hexagonal Ta3TiN4 [No. 187] by r2SCAN meta-GGA → calculated band gap 0.00 eV
rhombohedral HgCdSeTe [No. 160] by r2SCAN meta-GGA (remark: doubtful: so small a gap may close between the k-points) → calculated band gap 0.02 eV
CuAlSn2O6 [R3] by HSE06 hybrid DFT (remark: doubtful) → calculated band gap 1.05 eV
Na2YBiTe3Se [Pm] by HISS → calculated band gap 2.31 eV
CaBi [P63/mmc], +1.6% biaxial strain in the (0001) plane by HSE06 hybrid DFT (remark: doubtful: the k-points may have missed a band edge, or a crossing of bands) → calculated band gap 0.23 eV
orthorhombic TaLaN2O [No. 42] by HSE06 hybrid DFT → calculated band gap 1.88 eV [measured: TaLaN2O (perovskite): optical gap 2.0 eV (powder, 298 K, diffuse reflectance onset)]
monoclinic InCsSe [No. 12] by HSE06 hybrid DFT → calculated band gap 1.47 eV
tetragonal Ga3AgAs2S2 [No. 115] by BLYP → calculated band gap 0.00 eV
tetragonal In3Zr [No. 139], (001) in-plane biaxial strain of +1.2% by HSEsol → calculated band gap 0.00 eV
tetragonal Ru2LaMgGe2 [No. 99] by LDA (VWN) → calculated band gap 0.00 eV
tetragonal Zn2CdMgS4 [No. 111] by evGW0@r2SCAN → calculated band gap 3.62 eV
rhombohedral SnPbTe2 [No. 160], uniaxial ε_[1-100] = +2.4%, ε_⊥ = 0 by HISS → calculated band gap 0.81 eV